Q: What does PBEsol give for tetragonal NbW₅Ta₂ (I4/mmm)?
A: The ΔE_f is -0.09 eV atom⁻¹.

Task: estimate the PBEsol result for PbGeP2 (I-42d).
Answer: ΔE_f 0.11 eV atom⁻¹

Task: estimate the SG4 result for monoclinic Zn₂Sn₂Bi₃As (C2).
Answer: ΔE_f 0.09 eV atom⁻¹

Q: What does vdW-DF3-opt1 give for Mo3S5Te (P3m1)?
A: The ΔE_f is -0.67 eV atom⁻¹.

Q: What does PET-MAD-S 1.6 (machine-learned potential) give for rhombohedral FrPtF₆ (R3̄m) (remark: doubtful: it relaxed to a cell whose proportions differ from the given one's by over 8%)?
A: The ΔE_f is -1.99 eV atom⁻¹.

Q: What does PBEsol give for hexagonal Sc₄InN₂S (P6̄m2)?
A: The ΔE_f is -1.66 eV atom⁻¹.

Task: estimate the PBEsol result for triclinic NaLi₃Sn₂O₆ (P1).
Answer: ΔE_f -1.82 eV atom⁻¹

Task: estimate the WC result for triclinic RbSnGaF₆ (P1) (remark: doubtful: it includes the strain energy of another functional's geometry).
Answer: ΔE_f -2.56 eV atom⁻¹

Q: What does HSE06 give for tetragonal Mg₅Ti₃ (I4/mmm) (remark: doubtful: it includes the strain energy of another functional's geometry)?
A: The ΔE_f is 0.28 eV atom⁻¹.

Q: What does MACE-MPA-0 (machine-learned potential) give for trigonal Ba₃HfTi₂O₉ (P3̄m1)?
A: The ΔE_f is -3.32 eV atom⁻¹.

Q: What does PBEsol give for SrMgAu2Sn (I-4m2)?
A: The ΔE_f is -0.63 eV atom⁻¹.

Q: What does PET-MAD-S 1.6 (machine-learned potential) give for MgAu2ZnAl (P3m1)?
A: The ΔE_f is -0.41 eV atom⁻¹.

Q: What does r²SCAN+D3(BJ)-ATM give for orthorhombic BaGa₂S₂Te₂ (Cccm) (remark: doubtful: it includes the strain energy of another functional's geometry)?
A: The ΔE_f is -1.16 eV atom⁻¹.

Task: estimate the HSE06 result for Zr6PdSi2 (P-62m).
Answer: ΔE_f -0.65 eV atom⁻¹

Task: estimate the PBEsol result for Fr2PdPtH4 (Amm2).
Answer: ΔE_f -0.31 eV atom⁻¹

Task: estimate the MACE-MPA-0 (machine-learned potential) result for LaYS2 (P4/mmm).
Answer: ΔE_f -2.05 eV atom⁻¹

Task: estimate the PBEsol result for NaBaScWO6 (F-43m).
Answer: ΔE_f -2.82 eV atom⁻¹

Q: What does r2SCAN give for tetragonal Ti₅Pd (P4/mmm)?
A: The ΔE_f is -0.18 eV atom⁻¹.

Task: estimate the r2SCAN result for BeCd4S2Te3 (R3m).
Answer: ΔE_f -0.61 eV atom⁻¹

Q: What does PET-OMat-S (machine-learned potential) give for rhombohedral In₃Al₂PSb₄ (R3m)?
A: The ΔE_f is -0.14 eV atom⁻¹.

Q: What does r²SCAN+rVV10 give for rhombohedral Cs₂RbMg₃H₉ (R3̄m)?
A: The ΔE_f is -0.36 eV atom⁻¹.

Q: What does r²SCAN-L give for MgTa3B8 (P6/mmm)?
A: The ΔE_f is -0.54 eV atom⁻¹.

Task: estimate the r²SCAN+D4 result for tetragonal K₂Cd₂F₄BrCl (I4mm).
Answer: ΔE_f -2.36 eV atom⁻¹

Task: estimate the PBEsol result for Al2Si2S3O3 (P1).
Answer: ΔE_f -1.70 eV atom⁻¹